Calculations on BiNiSbO6 (P42nm) with r²SCAN+U yield a calculated least direct gap of 0.64 eV and a calculated band gap with spin-orbit coupling of 0.62 eV. Calculations on Ag2GeTe2Se (Cmc21) with r²SCAN+rVV10 yield a calculated least direct gap of 0.34 eV and a calculated band gap with spin-orbit coupling of 0.16 eV. With r²SCAN+U, we obtain for Ba2FeNbO6 (Fm-3m) a calculated least direct gap of 2.48 eV. Calculations on NaBa3BiO6 (R-3c) with r2SCAN meta-GGA yield a calculated least direct gap of 2.71 eV and a calculated band gap with spin-orbit coupling of 2.57 eV. With r²SCAN+rVV10, we obtain for BaDyCuTe3 (Cmcm) (remark: 4f levels left out) a calculated least direct gap of 1.04 eV, a calculated band gap with spin-orbit coupling of 0.51 eV and a calculated least direct gap with spin-orbit coupling of 0.87 eV. Calculations on beryllium diphosphide (P4_12_12) with r2SCAN meta-GGA yield a calculated least direct gap of 1.66 eV. Calculations on PbPa2O6 (P-3m1) with r2SCAN meta-GGA yield a calculated least direct gap of 2.71 eV and a calculated band gap with spin-orbit coupling of 2.39 eV. With r2SCAN meta-GGA, we obtain for tetragonal Ruddlesden-Popper Sr3Hf2O7 (I4/mmm) a calculated least direct gap of 4.41 eV and a calculated band gap with spin-orbit coupling of 4.26 eV. Calculations on CrSnSbO6 (P42nm) with r²SCAN+U yield a calculated least direct gap of 2.51 eV and a calculated band gap with spin-orbit coupling of 2.32 eV. With r2SCAN meta-GGA, we obtain for LiBeAs (P4/nmm) a calculated least direct gap of 1.75 eV. With r2SCAN meta-GGA, we obtain for Cu2AlBSe4 (I-4) a calculated least direct gap of 1.83 eV. Calculations on Ag3MoO3F3 (R3) with r2SCAN meta-GGA yield a calculated least direct gap of 2.39 eV. Calculations on Rb2PdTe2 (Immm) with r²SCAN+rVV10 yield a calculated least direct gap of 1.43 eV and a calculated band gap with spin-orbit coupling of 0.70 eV. With r²SCAN+rVV10, we obtain for Cs2MnS2 (Ibam) a calculated least direct gap of 2.75 eV. Calculations on ZnMnCr4Se8 (F-43m) with r2SCAN meta-GGA yield a calculated least direct gap of 1.14 eV. Calculations on CuInF6 (R-3) with r2SCAN meta-GGA yield a calculated least direct gap of 2.16 eV. Calculations on malayaite (CaSnSiO5) with r2SCAN meta-GGA yield a calculated least direct gap of 4.32 eV and a calculated band gap with spin-orbit coupling of 4.26 eV. With r²SCAN+U, we obtain for cobalt hydroxybromide (C2/m) a calculated least direct gap of 3.06 eV. Calculations on Sr3GaP3 (Cmce) with r²SCAN+rVV10 yield a calculated least direct gap of 0.98 eV. Calculations on ZnAl4As4Se (R3m) with r2SCAN meta-GGA yield a calculated least direct gap of 2.14 eV. Calculations on Cs3MnO3 (P-1) with r2SCAN meta-GGA yield a calculated least direct gap of 1.85 eV. Calculations on Ba3In2O6 (I4/mmm) with r2SCAN meta-GGA yield a calculated least direct gap of 1.96 eV. Calculations on Sr2ZnPdO5 (Cmc2_1) with r2SCAN meta-GGA yield a calculated least direct gap of 1.12 eV. With r²SCAN+rVV10, we obtain for iodine pentoxide (P2_1/c) a calculated least direct gap of 3.26 eV and a calculated band gap with spin-orbit coupling of 3.09 eV. Calculations on LaScGe2O7 (C2) with r2SCAN meta-GGA yield a calculated least direct gap of 4.66 eV. Calculations on cadmium oxide (F-43m) with r2SCAN meta-GGA yield a calculated least direct gap of 0.06 eV. In the lab, CdO (Fm-3m) shows a smallest direct gap of 2.26 eV (polycrystal, optical, degenerate n-type, annealed at 900 C, Burstein-shifted, photocurrent spectroscopy). With r2SCAN meta-GGA, we obtain for alpha-BaZr(PO4)2 (C2/m) a calculated least direct gap of 5.01 eV. With r²SCAN+U, we obtain for CsV(SO4)2 (P-3) a calculated least direct gap of 1.78 eV. Calculations on CsTlO2 (R-3m) with r2SCAN meta-GGA yield a calculated least direct gap of 1.57 eV and a calculated band gap with spin-orbit coupling of 1.40 eV. Calculations on MnScInF6 (P312) with r²SCAN+U yield a calculated least direct gap of 4.34 eV. Calculations on HgIn4P4S (R3m) with r²SCAN+rVV10 yield a calculated least direct gap of 0.77 eV and a calculated band gap with spin-orbit coupling of 0.73 eV. With r²SCAN+rVV10, we obtain for CdAlSbTe (R3m) a calculated least direct gap of 1.50 eV and a calculated band gap with spin-orbit coupling of 1.27 eV.